Computed values

We ran transition-state theory on optB88-vdW//r²SCAN+rVV10 on the reaction AlHMe2 → AlC2H6* + H* (AlHMe2 = hydridodimethylaluminium) at a full inhibitor layer of (dimethylamino)trimethylsilane (bound by SiMe3(NMe2) + H* → SiC3H9* + C2H7N; 2.8 per nm²), less one molecule per cell, on non-crystalline SiO2 with 4.1 surface OH groups per square nanometer (lateral cell area 1.45 nm², under 10 Pa of gas) (remark: not checked against measurements; one patch of a glass that a learned potential made; the product can fall back, so it assumes a further step that takes 1 s; the slab has a lower form; with estimated vibrations) and found that its log10 of the net rate per site in s⁻¹, ignoring competing reactions (150 °C) is 1.5, its log10 of the net rate per site in s⁻¹, ignoring competing reactions (250 °C) is -1.0 and its log10 of the net rate per site in s⁻¹, ignoring competing reactions (350 °C) is -3.2. When the reaction CoCp2 → C10H9Co* + H* (by C-H scission; CoCp2 = bis(cyclopentadienyl)cobalt) at a full inhibitor layer of acetic acid (bound by AcOH → C2H3O2* + ½ H2; 6.8 per nm²), less one molecule per cell, on bare Co(0001) surface (lateral cell area 1.47 nm², under 10 Pa of gas) is calculated with transition-state theory on rev-vdW-DF2//r²SCAN+rVV10 (remark: not checked against measurements; its electronic state is in doubt; the inhibitors move aside, over an unknown barrier; with estimated vibrations), the Arrhenius activation energy of the reaction from the adsorbed state (250 °C) is 1.00 eV and the log10 of the rate constant of the reaction from the adsorbed state in s⁻¹ (250 °C) is 1.6. We ran r²SCAN+rVV10 on the reaction HfCp(NMe2)3 → C11H22HfN3* + H* (by C-H scission; HfCp(NMe2)3 = (cyclopentadienyl)tris(dimethylamido)hafnium) at a full inhibitor layer of butyltrihydroxysilane (bound by Si(nBu)(OH)3 → SiC4H11O3* + ½ H2; 5.4 per nm²), less one molecule per cell, on bare Cu(111) (1.48 nm² cell) (remark: not checked against measurements; a surface atom is drawn up, over an unknown barrier; from a constrained structure, not a true saddle; the inhibitors move aside, over an unknown barrier; the reference layer relaxed to a lower form) and found that its transition-state energy (relative to the separated reactants) is 3.39 eV, its activation barrier (from the adsorbed state) is 3.98 eV and its shift of the transition-state energy by the inhibitor (inhibited less uninhibited surface, each at its best site) is 4.04 eV. We ran optB88-vdW//r²SCAN+rVV10 on MoCl5 adsorbed on a full inhibitor layer of (dimethylamino)trimethylsilane (bound by SiMe3(NMe2) → SiC3H9* + C2H6N*; 1.1 per nm²), less one molecule per cell, on (2×2) oxygen-covered Ru(0001) surface (¼ ML in threefold hcp sites) (1.76 nm² of surface per supercell) (remark: not checked against measurements) and found that its molecular adsorption energy (negative if bound) is -3.97 eV. We ran r²SCAN+rVV10 on H2 adsorbed on amorphous Ta2O5 with 4.7 OH per nm², carrying the product of O-H* + Mo(PhEt)2 → O-Mo(PhEt)(PhEt·H)* (1.27 nm² cell) (remark: includes a rearrangement of the surface; one patch of a glass that a learned potential made; the precursor's own reaction is doubtful; the slab has a lower form) and found that its change in the cell's dipole moment on adsorption (positive if its positive end points outward) is 0.32 e Å, its zero-point correction to the adsorption energy is 0.06 eV and its harmonic entropy of adsorption (250 °C, 1 bar) is -77 J/(mol K). When the reaction O-H* + ZrCp(NMe2)3 → O-Zr(C5H5)(NMe2)2* + HNMe2 (ZrCp(NMe2)3 = (cyclopentadienyl)tris(dimethylamido)zirconium) at a full inhibitor layer of (dimethylamino)trimethylsilane (bound by SiMe3(NMe2) + H* → SiC3H9* + C2H7N; 2.5 per nm²) on non-crystalline HfO2 with 6.7 surface OH groups per square nanometer (lateral cell area 1.19 nm², under 10 Pa of gas) is calculated with transition-state theory on HSE06-D3(BJ)//r²SCAN+rVV10 (remark: not checked against measurements; a surface atom is drawn up, over an unknown barrier; an unconfirmed saddle; one patch of a glass that a learned potential made; with estimated vibrations), the Arrhenius activation energy of the reaction from the adsorbed state (250 °C) is 2.17 eV, the log10 of the rate constant of the reaction from the adsorbed state in s⁻¹ (250 °C) is -11.2, the log10 of the reverse rate constant in s⁻¹ (250 °C) is 4.6 and the log10 of the reaction probability per collision (250 °C) is -22.6. When the reaction Hf(NMe2)4 → C8H23HfN4* + H* (by C-H scission; Hf(NMe2)4 = tetrakis(dimethylamido)hafnium) at a full inhibitor layer of tris(dimethylamino)(methyl)silane (bound by SiMe(NMe2)3 → SiC5H15N2* + C2H6N*; 1.3 per nm²) on bare W(110) surface (1.48 nm² of surface per supercell) is calculated with optB88-vdW//r²SCAN+rVV10 (remark: not checked against measurements; a product has no bond to the surface, and might desorb; the inhibitors move aside, over an unknown barrier), the reaction energy (from the separated reactants to the adsorbed products) is 0.06 eV. We ran rev-vdW-DF2//r²SCAN+rVV10 on the reaction Si-H* + Si3H8 → Si-SiH(SiH3)2* + H2 on H/Si0.5Ge0.5(100)-(2×1) (two H per dimer, one on each atom) (1.22 nm² of surface per supercell) (remark: r2SCAN+rVV10 missed its lab check on barriers; one random arrangement of the alloy) and found that its activation barrier (from the adsorbed state) is 1.90 eV and its transition-state energy (relative to the separated reactants) is 1.45 eV. We ran transition-state theory on rev-vdW-DF2//r²SCAN+rVV10 on the reaction MoF6 → MoF4* + F* + F* at a full inhibitor layer of pyridine (bound by pyridine → C5H4N* + ½ H2; 4.6 per nm²), less one molecule per cell, on bare Mo(110) surface (lateral cell area 1.54 nm², under 10 Pa of gas) (remark: not checked against measurements; an unconfirmed saddle; the inhibitors move aside, over an unknown barrier; with estimated vibrations) and found that its log10 of the reverse rate constant in s⁻¹ (400 °C) is 7.8 and its log10 of the forward rate per site in s⁻¹, ignoring the reverse reaction (400 °C) is 4.1. When the reaction [C6H5N]H* + Ru(EtCp)2 → [C6H5N]Ru(EtCp)* + EtCpH (Ru(EtCp)2 = bis(ethylcyclopentadienyl)ruthenium) at a full inhibitor layer of aniline (bound by aniline → C6H6N* + H*; 2.7 per nm²) on bare amorphous Al2O3 (1.11 nm² cell, gas at 10 Pa) is calculated with transition-state theory on ωB97M-V//r²SCAN+rVV10 (remark: not checked against measurements; one patch of a glass that a learned potential made; the separated products may be too high; with estimated vibrations), the Arrhenius activation energy of desorption of the gaseous product (250 °C) is 0.80 eV and the log10 of the rate constant of desorption of the gaseous product in s⁻¹ (250 °C) is 10.2. We ran r²SCAN+rVV10 on the reaction [C6H5N]H* + MoO2Cl2 → [C6H5N]MoOCl2(OH)* at a full inhibitor layer of aniline (bound by aniline + OH* → C6H6N* + H2O; 3.6 per nm²) on OH-covered wurtzite CoO(0001) (5.7 bridging OH/nm²) as a model for the native oxide on Co (1.40 nm² of surface per supercell) (remark: not checked against measurements; other bonds change too) and found that its reaction energy (from the separated reactants to the adsorbed products) is -1.43 eV. When the reaction [C4H9S]* + MoCl5 → Cl* + [C4H9S]MoCl4 at a full inhibitor layer of butanethiol (bound by BuSH → C4H9S* + ½ H2; 7.0 per nm²), less one molecule per cell, on bare Rh(111) surface (0.99 nm² of surface per supercell) is calculated with r²SCAN+rVV10 (remark: not checked against measurements; a higher saddle may lie on the way; a lower path may exist; from a constrained structure, not a true saddle; r2SCAN+rVV10's magnetism here may be an artefact; the reference layer relaxed to a lower form; the true top may be higher), the transition-state energy (relative to the separated reactants) is 2.04 eV.